| Crystal | Symmetry | Case | Functional | Remark | Result |
|---|---|---|---|---|---|
| hydroxylated m-ZrO2(001) [7.5 bridging OH nm⁻², 5.6 OH nm⁻² → Br] | - | 1.07 nm^2 surface supercell | r²SCAN+rVV10 | from a provisional projection | mean Br-Zr ICOHP (added Br bonded to 2 Zr) -2.83 eV; mean Br-Zr bond order ICOBI (added Br bonded to 2 Zr) 0.50 |
| adsorbed Nb cluster of size n = 5 on Mo(110) | - | lowest total energy among the structures sampled, no cluster-surface reaction | PBEsol | the same calculation in r2SCAN+rVV10 missed its lab check; the program warned about an electronic state | binding energy per atom against free atoms (positive if bound) 7.43 eV |
| reaction CuI* + Al* → AlI* + Cu* on Al/Cu-terminated θ-CuAl2(101) | - | - | RPBE//rev-vdW-DF2 | this method puts whole depositions too far uphill | reaction energy (each species adsorbed separately) -0.15 eV |
| the reaction cyclo[C(CH3)(SiI3)CHCHCHCH]* → (MeCp)* + SiI3* on Sc/Si-terminated ScSi(010) (axes c < a < b) | - | - | optB88-vdW//rev-vdW-DF2 | the same calculation in rev-vdW-DF2 missed its lab check; it probably has a faster way to split; only an estimate, as no saddle converged; a reactant or product has no intact minimum | energy of the transition state relative to the gas-phase reactant -1.96 eV |
| conversion of surface-bound HCOOH to surface-bound HCOO and one H adatom on Rh(111) with acac preadsorbed at an areal density of 1.9 nm⁻² | - | 1.57 nm² cell, acac: acetylacetonate | optB88-vdW//rev-vdW-DF2 | the same calculation in rev-vdW-DF2 missed its lab check on clean surfaces' barriers; any barrier to entering the layer is left out | energy of the transition state relative to the gas-phase reactant -0.60 eV |
| c-BN | - | substitutional Mn impurity at the B site, charge 0, spin 2, about D2d symmetry, nucleus: B with 4 N at 1.56 Å, 3.62 Å from the atom with the most spin, mean of 6 alike | r²SCAN on HSE06 geometries | the ground state is unsure | quadrupole coupling eQVzz/h of ¹¹B -0.05 MHz; net spin on the atom (in its Voronoi cell) 0.000 electrons |
| splitting of CH3OH* into CH3* + OH* on the mixed silicon/titanium-terminated Ti5Si3(0001) surface | - | - | optB88-vdW//rev-vdW-DF2 | not checked against measurements; the program warned about an electronic state | reaction energy (each species adsorbed separately) -3.18 eV |
| gaseous Co(CO)2(NO)(NCMe) | - | name: (acetonitrile)dicarbonyl(nitrosyl)cobalt | G0W0@ωB97X-D3(BJ)//ωB97X-D3(BJ) | not checked against measurements; spin-contaminated | binding energy of occupied level 25 (counted from the highest, with levels of like energy grouped) 25.8 eV; binding energy of occupied level 26 (counted from the highest, with levels of like energy grouped) 29.8 eV; binding energy of occupied level 27 (counted from the highest, with levels of like energy grouped) 33.8 eV; binding energy of occupied level 28 (counted from the highest, with levels of like energy grouped) 34.6 eV |
| Al1 As1 | - | pair made of a substitutional O impurity at the As site and a substitutional Si impurity at the Al site, charge 0, C3v symmetry, local vibrational mode: the 6th highest of 8, mostly of atoms other than the defect's O and Si, in a phonon gap | r2SCAN | - | share of the mode's kinetic energy (on an Al 1.90 Å from the defect's O, the highest in share of 3 such) 0.18; share of the mode's kinetic energy (on an Al 1.90 Å from the defect's O, the 2nd highest in share of 3 such) 0.18; share of the mode's kinetic energy (on an Al 1.90 Å from the defect's O, the 3rd highest in share of 3 such) 0.17; share of the mode's kinetic energy (on a nearby Al, the highest in share of 3 such) 0.04; share of the mode's kinetic energy (on a nearby Al, the 2nd highest in share of 3 such) 0.04; share of the mode's kinetic energy (on a nearby Al, the 3rd highest in share of 3 such) 0.03 |
| chlorine-modified wurtzite ZnO(10-10) (formerly bare, O substituted by 2 Cl, 1.5 per nm²) | - | recoil ejection of ZnCl from the surface, collective outward-normal kick to ZnCl including bridging ligands, 2 Zn-O, 1 Zn-Cl and 2 Cl-Zn surface bonds, Zn 2.85 Å below the highest atom, 1.34 nm² cell, 0 K | r2SCAN | not checked against measurements | frozen-atom removal energy (to take neutral ZnCl far away with every atom frozen) 7.08 eV |
| dissociation of adsorbed CHNH2 into adsorbed CHNH and H on the Al/Ru-terminated RuAl(110) surface | - | - | RPBE//rev-vdW-DF2 | - | activation barrier from the adsorbed reactant 0.98 eV |
| Ti(N(CH3)2)4(g) + 2 SiHCl3(g) → TiSi2(s) + 4 HCN↑ + 4 CH4↑ + 6 HCl↑ | - | - | r²SCAN+rVV10//rev-vdW-DF2 | this method missed its lab check, putting depositions too far uphill | electronic reaction energy 10.70 eV; reaction free energy with each gas at 1 bar (200 °C) 2.36 eV; reaction free energy with each gas at 1 bar (300 °C) 0.84 eV; reaction free energy with each gas at 1 bar (400 °C) -0.68 eV |
| fluorinated α-Al2O3(0001), with 5.1 terminal F and 5.1 bridging F per nm² | - | recoil ejection of O from the surface, kick along the outward normal to the O atom, which has 3 O-Al bonds to the surface and lies 2.37 Å below the highest atom, 1.37 nm² cell at 0 K | PBEsol on r²SCAN geometries | not checked against measurements | frozen-atom removal energy (to take neutral O far away with every atom frozen) 10.09 eV |
| H abstraction from adsorbed AlH3(N(CH3)3) to give adsorbed AlH2(N(CH3)3) and adsorbed H on Ru(0001) with 9.8 O nm⁻² preadsorbed | - | cell cross-section 1.02 nm^2 | harmonic transition-state theory on optB88-vdW//rev-vdW-DF2 | the same calculation in rev-vdW-DF2 missed its lab check on clean surfaces' barriers; the layer rearranges into a higher form than its reference, and a lower one may exist; any barrier to entering the layer is left out; may be too fast, as any rise to the separated fragments isn't counted | log10 of the reaction probability per collision from the gas (300 °C, if the layer doesn't block it) 0.0 |
| clean InAs(110) | - | reaction Bi (adatom) + As (top layer) → Bi (top layer) + As (adatom) (incorporation of an adatom), 1.57 nm² cell | rev-vdW-DF2//r²SCAN+rVV10 | not checked against measurements | incorporation energy (negative if favourable) 0.42 eV |
| Ga2O3 in the amorphous state | - | O atom (bonded to 3 Ga; 2.86 Å from the defect) at interstitial H (charge -1; as H on metal; nearest metals Ga at 1.5 Å, Ga at 2.6 Å, Ga at 2.6 Å, Ga at 2.7 Å and Ga at 3.4 Å) | r2SCAN | such values missed their lab check; a learned potential made the glass; usually not the lowest form at this charge | quadrupole coupling C_Q of ¹⁷O 6.06 MHz; field-gradient asymmetry η 0.32 |
| Cd1 Te1 | - | Te interstitial, M_tot = 1 μ_B at q = +1, M_tot = 0 μ_B at q = 0 | HSE06 | - | transition level above valence band (+1/0) 0.33 eV; transition level below conduction band (+1/0) 1.19 eV |
| bixbyite In2O3 | Ia-3 | Ge on In's site next to N on O's site, in its lowest form at each charge | DD-r²SCAN | its two charges lie on unlike sites or axes; not checked against measurements | transition level above valence band (+3/0) 1.96 eV; pressure coefficient of the transition level's height above the valence band (+3/0) -26 meV/GPa; pressure coefficient of the transition level's depth below the conduction band (+3/0) 62 meV/GPa |
| anatase TiO2 with 1 Nd for Ti and 1 interstitial H in 16 formula units | - | lowest arrangement found, stress-free, space group Pm | r²SCAN+rVV10 | not checked against measurements | mean bond length of Ti 1.939 Å; shortest bond of Ti 1.722 Å; effective coordination number of Ti 5.7; largest displacement of Ti from its ideal site 0.27 Å; mean bond length of Nd 2.296 Å; shortest bond of Nd 2.262 Å |
| monoclinic HfO2 | P2_1/c | pair made of a substitutional Nb impurity at the Hf site and a substitutional Zr impurity at the Hf site, charge 0, spin 1/2, about C1 symmetry, nucleus: Hf with 7 O at 2.04 to 2.26 Å, 3.29 Å from the atom with the most spin | DD-PBE0 on HSE06 geometries | hardly checked against measurements for such a metal; the isotropic part lacks core polarization | isotropic ¹⁷⁷Hf hyperfine coupling a 7.16 MHz; axial ¹⁷⁷Hf hyperfine coupling b (A∥ = a + 2b) 0.29 MHz |
| Si2Cl6 adsorbed on bare AlN(10-10) | - | coverage 1.08 per nm², reacted: split into Si2Cl4 (on Al and N) and 2 × Cl (on Al), 2 Si-Cl bonds opened | HSE06-D3//r²SCAN+rVV10 | not checked against measurements; other products may be lower | reactive adsorption energy from the gas (negative if exothermic) -7.06 eV |
| N3 Nb4 | I4/mmm | dissolved Mn, element-rich limits at μi = μi(pure element) or where a vacancy formation energy reaches zero, other compounds neglected | RPBE on r²SCAN geometries | the same calculation in r2SCAN missed its lab check | equilibrium activation energy of diffusion by Nb vacancies, from its most stable site (Nb-rich) 4.41 eV; equilibrium activation energy of diffusion by Nb vacancies, from its most stable site (N-rich) 3.04 eV |
| MgO(111) covered with bridging OH at 13.1 per square nanometre | - | band of the O-H stretch of OH bonded to three Mg (9 modes per cell) at the reacting site before the step O-H* + Hf(NMe2)4 → O-Hf(NMe2)3* + HNMe2, supercell cross-section 0.9 nm² | r²SCAN+rVV10 | - | mean length of the stretching bonds 0.954 Å; Cartesian force constant between the bond's two atoms (along the bond) 52.6 eV/Å² |
| hydroxylated hexagonal La2O3(0001) with a surface OH concentration of 10.0 × 10¹⁴ cm⁻² | - | C atom (in C4H10AlO; bonded to H, O and 2 C) of the adsorbed product of the step O-H* + AlMe2(OiPr) → O-AlMe(OiPr)* + CH4, θ = 0.83 nm⁻² | HSE06 ΔSCF on r²SCAN+rVV10 geometries | its lab check passed, but had no case like this; one of several forms of this termination; the surface is metastable, as it has a lower form; the product may have lower forms; a little less sure, as it converged slowly | core-level C 1s binding energy (from the vacuum level of the adsorbate-free surface, calibrated to one measured line) 290.43 eV |